DFT results

Formula & Space group & Case & Functional & Remark & Result & expt. \\
\hline
GeTe & - & two-dimensional (2D) nanosheet & SCAN & - & E_vac − E_CBM 3.50 eV & - \\
GeSiC2 & P3m1, #156 & neutral Si interstitial (Si_{i}), cell size N_atoms = 36 & GFN1-xTB (tight binding) & - & calculated gap between the highest occupied and lowest unoccupied levels 0.000 eV & - \\
Ga2Al2P3Cl3 & - & (100) thin film, approximately 10 Å thick, indexed in the ordered unit cell, with Sb on the outermost P sites & LDA & - & E_vac − E_CBM 3.99 eV & - \\
B2NP & - & (11-20) film, about 7 Å thick (on the ordered crystal's own axes) & HSE06@PBE & - & valence band maximum below the vacuum level 5.41 eV & - \\
VNbO4(100) surface & P-421m, #113 & slab thickness = 4.7 Å & PBEsol & - & surface energy γ 1.10 J/m2 & - \\
RuPtGeSi & P21 & (001) surface, 14.8 Å film & PBE & - & work function φ 4.35 eV & - \\
CdZnS2(11-20) surface & P3m1, #156 & slab thickness = 4.0 Å & PBE & - & calculated electronic band gap 2.64 eV & - \\
Li2TaNbO6 & R3, #146 & Hg substitutional on Li (Hg_{Li}) (site 2 of 2), site fraction 1/8 & MACE-MPA-0 (machine-learned potential) & - & substitution energy 4.71 eV & - \\
TiMoTe4 & C2/m, #12 & two-dimensional (2D) nanosheet, 1-layer & PET-MAD-S 1.6 (machine-learned potential) & doubtful: it includes the strain energy of another functional's geometry & heat of formation -0.48 eV atom⁻¹ & - \\
HfTiGeSi3(100) surface & C2, #5 & slab thickness = 8.6 Å & r²SCAN+D3(BJ)-ATM & - & work function φ 4.12 eV & - \\
Hf2Ge(101) surface & I4/mcm, #140 & slab thickness = 8.2 Å & PBEsol & - & surface energy γ 2.20 J/m2 & - \\
TiNbSi4 & Pmma & (100) surface, 7.1 Å film & PET-MAD-S 1.6 (machine-learned potential) & - & surface energy γ 1.80 J/m2 & - \\
SiO2(100) surface & I41/amd, #141 & slab thickness = 3.5 Å & SevenNet-l3i5 (machine-learned potential) & - & surface energy γ 0.76 J/m2 & SiO2 (amorphous): mean surface energy = 0.259 J/m² (296 K, heat of solution) \\
SnPtS2Se2 & Pm & sheet, 3 layers & HSE06@PBE & doubtful & valence band maximum below the vacuum level 5.57 eV & - \\
α-SrSi2(001) surface & - & slab thickness = 6.6 Å & PBE & - & work function φ 3.40 eV & - \\
SnGe & R-3m, #166 & - & PET-MAD-S 1.6 (machine-learned potential) & - & heat of formation 0.02 eV atom⁻¹ & - \\